DFT results

[HSE06] monoclinic ZrO2 (P21/c), La on Zr's site next to Ta on Zr's site, in its lowest form at each charge (remark: the supercell may bias an open shell's anisotropy; not checked against measurements): thermodynamic transition level ε(0/-1) relative to the valence band maximum at a hydrostatic volumetric strain of -1.5% = 4.798 eV, thermodynamic transition level ε(0/-1) relative to the valence band maximum at a hydrostatic volumetric strain of +1.5% = 4.748 eV, (0/-1) charge transition level above the VBM at +2% biaxial strain in the (001) plane = 4.660 eV, defect level E(0/-1) − Ev, uniaxially stressed along [100] to -1% strain = 4.808 eV, defect level E(0/-1) − Ev, uniaxially stressed along [100] to +1% strain = 4.721 eV
[HSE06] HfO2 (Pca21), Sr on Hf's site next to Ta on Hf's site, in its lowest form at each charge (remark: the supercell may bias an open shell's anisotropy; not checked against measurements): thermodynamic transition level ε(-1/-2) relative to the valence band maximum at a hydrostatic volumetric strain of -1.5% = 5.032 eV, thermodynamic transition level ε(-1/-2) relative to the valence band maximum at a hydrostatic volumetric strain of +1.5% = 4.934 eV, (-1/-2) charge transition level above the VBM at -2% biaxial strain in the (001) plane = 5.026 eV, (-1/-2) charge transition level above the VBM at +2% biaxial strain in the (001) plane = 4.955 eV, defect level E(-1/-2) − Ev, uniaxially stressed along [100] to -1% strain = 4.950 eV, defect level E(-1/-2) − Ev, uniaxially stressed along [100] to +1% strain = 5.005 eV